Computed values

AuSn2Te (gold tin telluride) (R-3m, #166); r²SCAN+rVV10; ε2 at 3 eV excluding the intraband (Drude) term 8.2; ε2 at 5 eV excluding the intraband (Drude) term 3.2
Mg4Rh3Pt (I4/mmm); r²SCAN; mean Bader effective charge QB of Mg 1.60 e; mean Bader effective charge QB of Rh -1.49 e; mean Bader effective charge QB of Pt -1.90 e
LuNi7O12 (lutetium nickel oxide) (Im-3, #204); r²SCAN+U; average Bader volume of Lu 11.3 Å^3; average Bader volume of Ni 7.7 Å^3; average Bader volume of O 10.0 Å^3
intermetallic LaRh2Sn (Pmmn, #59); r²SCAN; La 5d orbital occupancy per atom 1.9; mean energy of the filled lanthanum 5d states measured from the Fermi level -2.41 eV; La 4f orbital occupancy per atom 0.2; mean energy of the filled lanthanum 4f states measured from the Fermi level -1.66 eV; Rh 4d orbital occupancy per atom 8.5; mean energy of the filled rhodium 4d states measured from the Fermi level -2.07 eV
intermetallic VCo5Ga2 (I4/mmm, #139); r²SCAN; reflection dip wavelength λ_dip 560 nm; dip reflectance 56 %
LaAl(PO4)2 (P-3); r²SCAN; energy above the convex hull 24 meV per atom; cohesive energy per atom 6.14 eV/atom; crystal density 4.25 g/cm^3
InAlSeS2 (Cmc21); r²SCAN+rVV10; closest Al–S contact distance 2.22 angstrom; closest Al–Se contact distance 2.41 angstrom; closest In–S contact distance 2.55 angstrom
intermetallic MnNi6Sn (P-6m2, #187); r²SCAN; Mn 3d projected DOS at the Fermi level (states/eV per Mn atom) 0.25; Ni 3d projected DOS at the Fermi level (states/eV per Ni atom) 0.92; Sn 5s projected DOS at the Fermi level (states/eV per Sn atom) 0.053; Sn 5p projected DOS at the Fermi level (states/eV per Sn atom) 0.27
YLaSeS (R3m, #160); r²SCAN; ρλ figure of merit along the worst transport axis 43.4 ×10⁻¹⁶ Ω m²
intermetallic Hf4Pt3Au (Pm, #6); r²SCAN; ΔEf -1.04 eV/atom
Zr2GaBi3 (P-4m2); r²SCAN; magnitude of CQ(Ga) 45.3 MHz; highest pure quadrupole resonance frequency of gallium 22.7 MHz
Ta2NiSi (Amm2); r²SCAN; volume per atom 14.7 Å³ per atom